compound  system  functional  remark  result
clean (110) surface of tungsten  HfCl4 adsorbed on a full inhibitor layer of aniline (bound by aniline → C6H6N* + ½ H2; 2.7 per nm²), 1.48 nm² periodic slab model  transition-state theory on optB88-vdW//r2SCAN+rVV10  not checked against measurements; with estimated vibrations  activation energy for molecular desorption from the Arrhenius equation at 250 °C 0.68 eV; common logarithm of k_des in s⁻¹ for the molecularly adsorbed species leaving intact at 150 °C 10.2; common logarithm of k_des in s⁻¹ for the molecularly adsorbed species leaving intact at 250 °C 11.7; common logarithm of k_des in s⁻¹ for the molecularly adsorbed species leaving intact at 350 °C 12.8
β-Si3N4(0001) with 6.0 OH and 6.0 NH per nm², carrying the product of O-H* + Mo(NMe2)4 → O-Mo(NMe2)3* + HNMe2  reaction Mo(NMe2)3* + H2 → MoH(NMe2)2* + HNMe2, 1.50 nm² surface unit cell, gas-phase pressure of 10 Pa  transition-state theory on optB88-vdW//r2SCAN+rVV10  not checked against measurements; the precursor's own reaction is doubtful; the slab has a lower form  log10 of the reverse rate constant in s⁻¹ at 250 °C 7.8; log10 of the reaction probability per impingement at T = 250 °C -14.3
clean (0001) surface of ruthenium  reaction [C5H6O2]H* + Ru(EtCp)2 → [C5H6O2]Ru(EtCp)* + EtCpH (Ru(EtCp)2 = bis(ethylcyclopentadienyl)ruthenium) at a full inhibitor layer of acetylacetone (enol) (bound by Hacac → C5H7O2* + ½ H2; 2.5 per nm²), 1.57 nm² surface unit cell, gas-phase pressure of 10 Pa  transition-state theory on optB88-vdW//r2SCAN+rVV10  not checked against measurements; the product can fall back, so it assumes a further step that takes 1 s; with estimated vibrations  log10 of net reaction events per site per second at 250 °C, disregarding competing reactions -14.5; log10 of net reaction events per site per second at 350 °C, disregarding competing reactions -12.0
Ru(EtCp)(NC4H4)-exposed amorphous SiO2 (4.1 OH·nm⁻²) carrying O-Ru(EtCp)* from reaction with O-H*, with pyrrole released  H2 adsorbed, 1.45 nm² periodic slab model  transition-state theory on r2SCAN+rVV10  not checked against measurements; one patch of a glass that a learned potential made; the precursor's own reaction is doubtful; the slab has a lower form  activation energy for molecular desorption from the Arrhenius equation at 250 °C 0.36 eV; log10 of the desorption prefactor of the molecularly adsorbed species in s⁻¹ at 250 °C 15.2; common logarithm of k_des in s⁻¹ for the molecularly adsorbed species leaving intact at 150 °C 10.9; common logarithm of k_des in s⁻¹ for the molecularly adsorbed species leaving intact at 250 °C 11.7; common logarithm of k_des in s⁻¹ for the molecularly adsorbed species leaving intact at 350 °C 12.3; common logarithm of k_des in s⁻¹ for the molecularly adsorbed species leaving intact at 450 °C 12.7
bare TiN(100)  bis(cyclopentadienyl)nickel adsorbed on a full inhibitor layer of butanethiol (bound by BuSH → C4H9S* + ½ H2; 5.6 per nm²), 1.78 nm² cell  r2SCAN+rVV10  not checked against measurements; the reference layer relaxed to a lower form  molecular adsorption energy (negative if bound) -0.40 eV
hydroxylated rutile SnO2(110), with 4.7 terminal OH and 4.7 bridging OH per nm²  bis(ethylcyclopentadienyl)ruthenium adsorbed on a full inhibitor layer of (dimethylamino)trimethylsilane (bound by SiMe3(NMe2) + H* → SiC3H9* + C2H7N; 2.3 per nm²), 1.29 nm² cell, gas at 10 Pa  transition-state theory on rev-vdW-DF2//r2SCAN+rVV10  not checked against measurements; sensitive to the slab's thickness; with estimated vibrations  log10 of the equilibrium fractional coverage by the intact molecule at 250 °C, ignoring reactions -10.7
amorphous HfO2 film surface with an areal OH density of 6.7/nm²  GaCl3 adsorbed, 1.19 nm² periodic slab model  r2SCAN+rVV10  not checked against measurements; includes a surface proton's move; one patch of a glass that a learned potential made  molecular adsorption energy (negative if bound) -2.39 eV
clean (111) surface of copper  reaction Ru(EtCp)2 → Ru(EtCp)* + EtCp* (Ru(EtCp)2 = bis(ethylcyclopentadienyl)ruthenium) at a full inhibitor layer of butylsilane (bound by SiH3(nBu) → SiC4H11* + ½ H2; 6.1 per nm²), less one molecule per cell,, 1.48 nm² surface unit cell, gas-phase pressure of 10 Pa  transition-state theory on r2SCAN+rVV10  not checked against measurements; a surface atom is drawn up, over an unknown barrier; from a constrained structure, not a true saddle; its electronic state is in doubt; the final products' energy is unknown; with estimated vibrations  log10 of net reaction events per site per second at 150 °C, disregarding competing reactions -55.4; log10 of net reaction events per site per second at 250 °C, disregarding competing reactions -44.9; log10 of net reaction events per site per second at 350 °C, disregarding competing reactions -37.7
pristine cubic TaN(100), distorted  reaction Hf(NEtMe)4 → Hf(NEtMe)3* + NEtMe* (Hf(NEtMe)4 = tetrakis(ethylmethylamido)hafnium), 1.54 nm² periodic slab model  rev-vdW-DF2//r2SCAN+rVV10  not checked against measurements; a structure isn't fully relaxed; its electronic state is in doubt; the ideal slab's distortion is peculiar to this cell  reaction energy to the adsorbed products, relative to the separated reactants -3.33 eV